DFT results

Task: estimate the MS0 result for iron digermanide (FeGe2) (P4/mmm) (FM state).
Answer: net magnetization 0.60 Bohr magnetons per atom

Task: estimate the PBEsol result for FeZrF6 (P4/mmm) (P4/mmm order with 33% unlike pairs).
Answer: net magnetization 0.53 Bohr magnetons per atom

Q: What does N12 give for LaCoSnN (P4/nmm)?
A: The net magnetization is 0.00 Bohr magnetons per atom.

Task: estimate the r2SCAN result for rutile vanadium(IV) oxide (P42/mnm) (shear strain of +1.2% between the [110] and [001] directions).
Answer: net magnetization 0.33 Bohr magnetons per atom

Q: What does LDA (VWN) give for GaMn2Ti (Fm-3m) (remark: doubtful)?
A: The net magnetization is 0.75 Bohr magnetons per atom.

Task: estimate the LDA result for Co2MnSn (Fm-3m).
Answer: net magnetization 1.26 Bohr magnetons per atom
Experimentally, Co2MnSn (Fm-3m) has a saturation moment per atom of 1.27 μB.

Task: estimate the PBEsol result for alpha-elemental iron (-2.4% [111] uniaxial strain).
Answer: net magnetization 2.08 Bohr magnetons per atom
In experiments on unstrained Fe (Im-3m), the saturation moment per atom is 2.22 μB (from saturation magnetisation).

Task: estimate the r2SCAN result for Co2Cu6Ni3Pt5 (P1) (P1 configuration, 59% heteroatomic pairs).
Answer: net magnetization 0.48 Bohr magnetons per atom

Task: estimate the r2SCAN result for Fe3Pt2PdNi6 (Pmm2) (at 2.5 GPa).
Answer: net magnetization 1.27 Bohr magnetons per atom

Task: estimate the HSE06 result for Pu2InGe (P4/mmm) (remark: not the ground state; doubtful: it relaxed to a cell whose proportions differ from the given one's by over 8%).
Answer: net magnetization 0.00 Bohr magnetons per atom

Task: estimate the HSE06 result for Cs2CuSnTeSe3 (Cm).
Answer: net magnetization 0.12 Bohr magnetons per atom

Q: What does HSE06 give for Au3Ti2 (Cmcm) (with the lattice vectors of Ti2Pd3)?
A: The net magnetization is 0.38 Bohr magnetons per atom.

Task: estimate the r2SCAN+rVV10 result for Co4NiRu (P-6m2).
Answer: net magnetization 1.27 Bohr magnetons per atom

Q: What does rVV10 give for vanadium trichloride (VCl3) (C2/m)?
A: The net magnetization is 0.50 Bohr magnetons per atom.

Task: estimate the mBEEF result for CoLiNaS2 (Cm).
Answer: net magnetization 0.00 Bohr magnetons per atom

Q: What does r2SCAN give for TiAlO3 (Pnma) (+3% uniaxial strain along [010], other dimensions held)?
A: The net magnetization is 0.20 Bohr magnetons per atom.